Crystal & System & Functional & Remark & Result \\
\hline
polar orthorhombic HfO₂ (space group Pca2_1) with 6.25% of the cations replaced by Sc and 3.12% by W & cell relaxed to zero stress, single Hf₂₉Sc₂WO₆₄ SQS, all units switched together via the tetragonal structure & GGA-PBEsol & not checked against measurements & switching barrier 70.6 meV per formula unit; energy of the reversed state relative to the start, with the dopants left in place -1.9 meV per formula unit; spontaneous polarization (half the charge switched along c) 54.1 μC/cm² \\
bare TiN(100) & ordered monolayer of the carboxylic acid C7HF5O2 (R-COOH → RCOO* + ½ H2, R = pentafluorophenyl), 3.2 molecules per nm², 2 per cell & BEEF-vdW on rev-vdW-DF2 geometries & not checked against measurements & reaction energy per molecule (from the uncoated surface and the gas, negative if favourable) -2.42 eV; work function of the uncoated surface 3.14 eV \\